PBE gives GaC in P63/mmc (on the lattice of NbC) a lowest optical phonon at the zone centre (negative if imaginary) of -38.17 cm⁻¹.

SevenNet-0 (machine-learned potential) gives YLuO3 in P-3m1, no. 164 an elastic constant C44 of 75.17 GPa.

r²SCAN gives B1 lithium chloride (at 1.5 GPa) a melting point of 1159 K. Experiment gives LiCl (Fm-3m) at ambient pressure a melting point of 613 °C.

PBEsol gives Hf2WVO8 in C2/m, no. 12 ((001) in-plane biaxial strain of -3%) a magnetic moment of 0.2 μB/atom.

PBEsol predicts that YInN2 in R-3m, no. 166 has a volume of 14 Å³/atom.

GFN1-xTB (tight binding) gives B2NP in P3m1, no. 156 a volume of 9 Å³/atom.

r²SCAN gives Hf3C2N in C2/m, no. 12 ((010) in-plane biaxial strain of +2.25%) a lattice constant a of 14.47 Å, a lattice constant b of 3.217 Å, a lattice constant c of 6.653 Å, a density of 12.63 g/cm³, a mean distance to the nearest neighbour of 2.302 Å and a shortest distance from Hf to its first shell of neighbours of 2.285 Å.

r²SCAN gives MoFe2Al in Fm-3m, no. 225 (remark: not the ground state; doubtful: the cell isn't fully relaxed) a density of states within about 0.2 eV of the Fermi level of 1.080 states/eV per atom, a mean Fermi velocity of 2.475 10⁵ m/s, a spin polarisation near the Fermi level of -19.59 %, an elastic constant C11 of -16.44 GPa, an elastic constant C12 of -42.48 GPa and an elastic constant C44 of 127.6 GPa.

PBEsol predicts that Zn5S2Se2Te in I-4m2, no. 119 (under uniaxial strain of +3% in the [001] direction) has a volume of 22 Å³/atom.

rigid-ion Morse (force field) predicts that TiSi3O8 in P3m1, no. 156 ((10-10) in-plane biaxial strain of +3%) has an energy relative to the unstrained cell of 19.15 meV/atom and a mean in-plane stress, positive in tension of 5.495 GPa.

PBEsol gives Sc2GeSi in Amm2 (-0.5% biaxial strain in the (001) plane) a volume of 18 Å³/atom.

PBE gives InGa3O6 in Cm, no. 8 (under uniaxial strain of -1% in the [100] direction) a longest distance from O to its first shell of neighbours of 2.221 Å and a mean transverse strain of 0.295 %.

PBEsol gives La2LuTaO7 in Cmmm (remark: doubtful) a hole mass (harmonic mean over directions) of 1.426 m_e.

PBEsol predicts that galena (PbS) in Fm-3m (at 8 GPa) has a lattice constant a of 5.696 Å, a density of 8.601 g/cm³, a mean distance to the nearest neighbour of 2.848 Å, a shortest distance from Pb to its first shell of neighbours of 2.848 Å, a longest distance from Pb to its first shell of neighbours of 2.848 Å and a change in volume of -10.13 %. Experiment gives PbS (cubic, Fm-3m) at ambient pressure a = 5.91 Å. Experiment gives PbS (galena, Fm-3m) at ambient pressure a density of 7.6 g/cm³.

PBE predicts that cubic perovskite BaMoO3 in Pm-3m has a density of states within about 0.2 eV of the Fermi level of 0.396 states/eV per atom.

PBE gives AgNiAsBr in R3m, no. 160 (at 3 GPa) a volume of 19 Å³/atom.